Computed values

Q: What does hybrid DFT (HSE06) give for interstitial H near the SiO<sub>2</sub>/Si(111) interface (1.2 Å into the amorphous SiO2 from interface 2, bonded to 1 O at charge +1, bonded to 1 Si at charge -1) (remark: one site in one model; shallow levels aren't counted; a stable charge may be missing)?
A: The charge state of lowest formation energy with E<sub>F</sub> at the silicon valence band edge is 1 e and the stable charge state at the Si CBM is -1 e.